Computed values

Y in place of Hf paired with a vacancy of O at the head-to-tail 90° domain wall on (011) in polar orthorhombic (Pca21) HfO2 (a twin that exchanges b and c, by the operation (a,c,b), charge +1, defect at (0, 0, 0) and (0.25, -0.25, -0.25) of the non-polar parent's cell, 3-fold O site, one defect per 74 Å² of wall, wall moving with oxygen staying in its cation tetrahedron) was studied in r2SCAN on r2SCAN+rVV10 geometries (remark: not checked against measurements), where its barrier for the same area of wall without the defect equals 0.064 eV. the gas-phase dissociative electron attachment e⁻ + SF2Cl → SF2 + Cl⁻ was studied in B2GP-PLYP-D3(BJ)//ωB97X-D3(BJ) (remark: not checked against measurements), where its thermochemical threshold energy at 0 K equals -2.46 eV. rhombohedral Ta<sub>6</sub>Zn<sub>7</sub> (space group #166) (r²SCAN geometry) was studied in hybrid DFT (HSE06), where its product ρλ of resistivity and mean free path (constant mean free path, along a) equals 45.9 ×10⁻¹⁶ Ω m², its product ρλ of resistivity and mean free path (constant mean free path, along c) equals 21.3 ×10⁻¹⁶ Ω m² and its product ρλ of resistivity and mean free path (constant mean free path, from the conductivity's mean over directions) equals 33.1 ×10⁻¹⁶ Ω m². a single platinum solute atom on a substitutional site 2.5 Å below the (111) surface of molybdenum was studied in rev-vdW-DF2 (remark: this method missed its lab check on pure metals), where its substitution energy (Pt taken from solid Pt, Mo returned to solid Mo) equals 0.50 eV and its segregation energy (from the like site 5.2 Å deep, negative if this site is favored) equals 0.01 eV. interstitial H near the interface of Al2O3 on Al0.25Ga0.75N(0001) (1.4 Å into the amorphous Al2O3 from interface 1, the Ga face, (0001), of Al0.25Ga0.75N against Al2O3, bonded to 1 H at charge +1, bonded to 1 Al + 1 Ga at charge -1) was studied in DFT (r2SCAN) (remark: one site in one model; a metastable level in HSE06; the defect moves or rebonds away from this site; the same calculation in HSE06 missed its lab check), where its transition level above valence band of Al0.25Ga0.75N (+1/0) equals 2.54 eV. The reaction Ru(cymene)(chd) → C16H21Ru* + H* (by C-H scission; Ru(cymene)(chd) = (1,3-cyclohexadiene)(p-cymene)ruthenium) on model native oxide of Cu: Cu<sub>2</sub>O(100), bridging OH coverage 5.6 per nm² (supercell area 1.43 nm², p<sub>gas</sub> = 10 Pa) was studied in transition-state theory on r2SCAN+rVV10 (remark: this method missed its lab check on sticking probabilities; a lower path may exist; crowded by its periodic images; with estimated vibrations), where its log10 of the prefactor of the reaction from the adsorbed state in s⁻¹ (250 °C) equals 11.2 and its log10 of the rate constant of the reaction from the adsorbed state in s⁻¹ (250 °C) equals -3.1. Within rev-vdW-DF2, a vacancy of S in free-standing monolayer MoS2 (2H) under 2% biaxial compression is found to have a most stable charge with Fermi level in mid gap of 0.00 e. Within DFT (PBEsol), Au (gold) (r²SCAN geometry) is found to have a mean Fermi velocity of 13.5 ×10⁵ m/s. Within DFT (r2SCAN), Ge on Al's site in B2 RuAl (space group Pm-3m) (remark: not checked against measurements) is found to have an isotropic principal value of the elastic dipole (positive if it expands the crystal) of 0.1 eV. The band of the Si-O stretch of OH bonded to Si (mixed with the motion of the slab's own bonds; the higher in wavenumber of 2 such; one mode per cell) at the reacting site before the step O-H* + SiHCl3 → O-SiHCl2* + HCl on a-SiO<sub>2</sub> terminated by OH at an areal density of 4.1 nm⁻² (in-plane cell area of 1.5 nm²) was studied in rev-vdW-DF2 (remark: one small patch, and a learned potential made the glass), where its mean length of the stretching bonds equals 1.634 Å. P21/c monoclinic Hf<sub>0.5</sub>Zr<sub>0.5</sub>O<sub>2</sub> with 6.25% Ga and 6.25% Sc cation-site substitution and 3.12% compensating O-site vacancies (zero stress, one Hf<sub>14</sub>Zr<sub>14</sub>Ga<sub>2</sub>Sc<sub>2</sub>O<sub>62</sub> special quasirandom structure (SQS)) was studied in DFT (r2SCAN), where its mean static permittivity (at fixed strain) equals 18.7, its lowest principal static permittivity (at fixed strain) equals 16.0, its middle principal static permittivity (at fixed strain) equals 19.1 and its highest principal static permittivity (at fixed strain) equals 21.0. Within DFT (r2SCAN), hexagonal Ru (ruthenium) (space group #194) (under uniaxial tension along [2-1-10], all other stress components relaxed) is found to have a strain energy (at 1% tensile strain) of 2.0 meV/atom, a strain energy (at 2.5% tensile strain) of 12.2 meV/atom, a strain energy (at 5% tensile strain) of 45.4 meV/atom, a strain energy (at 7.5% tensile strain) of 93.6 meV/atom, a strain energy (at 10% tensile strain) of 151.1 meV/atom and a strain energy (at 12.5% tensile strain) of 212.2 meV/atom.